Computed values

We ran PBE on a Cd substitutional on In in Sc3InN4 (#47) (1 in 4) (remark: doubtful) and found that its net magnetic moment of the simulation cell (spin only) is 0.275 μB and its highest spin magnetic moment among all atomic sites is 0.032 μB.

We ran r2SCAN+D3(BJ)-ATM on a Se substitutional on Cl in SrBiO2Cl (#63) (16.7% Se) and found that its net magnetic moment of the simulation cell (spin only) is 1 μB and its highest spin magnetic moment among all atomic sites is 0.519 μB.

We ran r2SCAN on a neutral F interstitial defect in InGaAl2O6 (#1) (30-atom cell) and found that its net magnetic moment of the simulation cell (spin only) is 1 μB and its highest spin magnetic moment among all atomic sites is 0.516 μB.

When a neutral Cr vacancy (site 2 of 3) in ZnCr2O2Se2 (Cm) (28-atom cell) is calculated with PBEsol (remark: doubtful: the moment doesn't fit the electron count, so bands are partly filled on this k-mesh), the net magnetic moment of the simulation cell (spin only) is 18.54 μB and the highest spin magnetic moment among all atomic sites is 2.326 μB.